Compound  System  Method  Remark  Result
Al$_{0.53}$Si$_{0.47}$O$_{1.73}$ glass  -  r2SCAN+rVV10  a learned potential made the glass; this method failed its lab check; its conductivities tend to be low  Allen-Feldman thermal conductivity at 300 K 1.06 W/(m K); thermal diffusivity at 300 K 0.522 mm²/s
amorphous Ge26S58Te16  -  r2SCAN+rVV10  a learned potential made the glass  density 3.28 g/cm³
Ti$_{0.72}$Si$_{0.28}$O$_2$ glass  -  r2SCAN+rVV10  a learned potential made the glass  harmonic heat capacity (500 K) 0.854 J/(g K); harmonic heat capacity (600 K) 0.894 J/(g K)
Te$_{0.72}$Ge$_{0.16}$Ag$_{0.12}$ glass  -  r2SCAN+rVV10  a learned potential made the glass  density 6.019 g/cm³; Young's modulus 26.894 GPa; mean coordination 3.160; mean bond length 2.793 Å; formation energy 0.062 eV/atom
amorphous Ge30Sb19Si9Se42  -  r2SCAN+D3  a learned potential made the glass  formation energy -0.105 eV/atom
Ta$_{0.85}$Al$_{0.15}$O$_{2.35}$ glass  -  r2SCAN+rVV10  a learned potential made the glass; this method failed its lab check; its conductivities tend to be low  Allen-Feldman thermal conductivity (600 K) 0.800 W/(m K)
Ge$_{0.43}$Se$_{0.32}$Sb$_{0.25}$ glass  -  r2SCAN+rVV10  a learned potential made the glass; this method failed its lab check; its conductivities tend to be low  Allen-Feldman thermal conductivity (600 K) 0.191 W/(m K)
Te$_{0.53}$Si$_{0.25}$Ge$_{0.22}$ glass  -  r2SCAN+rVV10  a learned potential made the glass  density 4.725 g/cm³; Young's modulus 26.628 GPa; mean coordination 2.923; mean bond length 2.569 Å; formation energy 0.053 eV/atom
O-Al-Mg glass (28.6 at.% Al and 14.3 at.% Mg, balance O)  Mg-site Os (Os$_{\mathrm{Mg}}$), mean of the individual site values  HSE06  this method missed its lab check; a learned potential made the glass  vertical level above valence band (charge +3 to +2) 2.05 eV; vertical level below conduction band (charge +3 to +2) 3.12 eV; vertical level above valence band (charge +2 to +1) 3.44 eV; vertical level below conduction band (charge +2 to +1) 1.74 eV; vertical level above valence band (charge +1 to +2) 0.78 eV; vertical level below conduction band (charge +1 to +2) 4.40 eV
Se$_{0.57}$Ge$_{0.25}$Sb$_{0.18}$ glass  -  r2SCAN+rVV10  a learned potential made the glass; its conductivities tend to be high  Cahill-Pohl minimum thermal conductivity at 300 K 0.29 W/(m K); Cahill-Pohl minimum thermal conductivity at high temperature 0.29 W/(m K); longitudinal speed of sound 2.38 km/s; transverse speed of sound 1.31 km/s
Si$_{0.73}$Ti$_{0.17}$B$_{0.1}$O$_{1.95}$ glass  -  r2SCAN  a learned potential made the glass  static dielectric constant 5.086
Te$_{0.63}$Si$_{0.32}$Se$_{0.05}$ glass  -  r2SCAN with HSE06's shift  a learned potential made the glass; this method failed a lab check: Tauc gap, between like materials  calculated Tauc gap 1.108 eV